We ran r²SCAN+rVV10 on SbTeSe (C2/m) and found that its imaginary dielectric function ε$_{2}$ (interband only) at 0.5 eV is 6.0, its imaginary dielectric function ε$_{2}$ (interband only) at 0.75 eV is 12, its imaginary dielectric function ε$_{2}$ (interband only) at 1 eV is 10, its imaginary dielectric function ε$_{2}$ (interband only) at 1.25 eV is 13, its imaginary dielectric function ε$_{2}$ (interband only) at 1.5 eV is 15 and its imaginary dielectric function ε$_{2}$ (interband only) at 2 eV is 14. We ran r2SCAN on Pd$_{9}$Al$_{2}$Sn (P4/mmm, No. 123) and found that its imaginary dielectric function ε$_{2}$ (interband only) at 0.5 eV is 55, its imaginary dielectric function ε$_{2}$ (interband only) at 0.75 eV is 27, its imaginary dielectric function ε$_{2}$ (interband only) at 1 eV is 26, its imaginary dielectric function ε$_{2}$ (interband only) at 1.25 eV is 28, its imaginary dielectric function ε$_{2}$ (interband only) at 1.5 eV is 36 and its imaginary dielectric function ε$_{2}$ (interband only) at 2 eV is 32.